{"compound": "[Ru(C₂H₈N₂)₂(H₂O)₂]²⁺(aq)", "system": "octahedral, singlet, ligand bound by 4 amine N; ligand, in any protonation state: ethylenediamine", "method": "ωB97M-V/SMD//B3LYP-D4 with no outer waters", "lowest Ru–N(amino) Wiberg bond order": 0.36, "max. Wiberg bond order Ru···N (ligand amine)": 0.43, "Ru–O(water) Wiberg bond order": 0.23}